a Si dangling bond (backed by three O) with As in place of the Si near the interface of SiO2 on Si0.5Ge0.5(001) strained to Si (3.2 Å into the amorphous SiO2 from interface 2) was studied in HISS (remark: one site in one model; not checked against measurements), where its passivation reaction energy (negative if exothermic) exchanging atoms with grey As and Si (Fermi level at mid-gap of Si0.5Ge0.5) equals 1.97 eV.